DFT results

When K2SiO3 (orthorhombic) is measured, the density is 2.417 g/cm³. At the PBEsol level, K2SiO3 (space group Cmcm, No. 63) shows a volumetric mass density of 3.051 g/cm^3, an average distance from each atom to its closest neighbor of 2.044 Å, a lattice parameter a of 9.749 Å, a lattice constant b of 6.884 Å, a c of 5.004 Å and a mean interatomic distance between silicon and its 5 nearest neighbouring atoms of 1.752 Å.
At the r2SCAN+rVV10 level, InB3P2Sb2 (space group Pm, No. 6) shows a N(E) within ~0.4 eV of EF of 0.261 states/eV per atom.
According to SCAN, lead replacing aluminum (site 2 of 4) in InAl2N3 (space group P3m1, No. 156) (with 25% lead) has a net spin magnetisation per cell of 0.975 μB and a maximum atom-resolved spin moment of 0.405 μB.
According to MACE-MPA-0 (machine-learned potential), the (10-11) surface of Au4Ag (space group R-3m) (7.4 Å film) has a surface energy σ of 0.80 J/m².
As measured, ZnSnAs2 (I-42d) has a formation enthalpy of -58.6 kJ/mol. According to PBE, ZnSnAs2 (space group P3m1) has a ΔEf of -0.14 eV/atom.
At the PW91 level, ordered Hf0.5Ti0.5N (space group Pmmn, No. 59) (remark: doubtful: it includes the strain energy of another functional's geometry) shows a ΔEf of -1.76 eV/atom.
At the PET-OMat-S (machine-learned potential) level, ordered PtGe0.5Si0.5 (space group Pmn2_1, No. 31) shows a ΔEf of -0.56 eV/atom.
At the MS2 level, Ta2CrWN4 (space group Pm, No. 6) shows a N(E) within ~0.4 eV of EF of 0.288 states/eV per atom, a spin polarization near EF of 62.93 % and a maximum atom-resolved spin moment of 1.831 μB.
At the PET-OMat-S (machine-learned potential) level, a MnFe2Ni3(110) slab (space group Pmmm, No. 47) (6.1 Å slab) shows a surface energy σ of 2.04 J/m².
According to rVV10, a neutral germanium monovacancy (site 2 of 3) in Ge3Bi2Te6 (space group Cm, No. 8) (33-atom supercell) has an average outward breathing displacement of the defect's nearest neighbours of -0.049 Å and a largest displacement magnitude among host-lattice atoms of 0.199 Å.
At the r²SCAN level, VCo2Ni (space group R-3m, No. 166) (remark: doubtful) shows a ΔEf of -0.13 eV/atom.
At the PBE level, TiGeO4 (space group Pnc2, No. 30) shows a lattice parameter a of 4.892 Å, a lattice constant b of 4.518 Å and a c of 5.447 Å.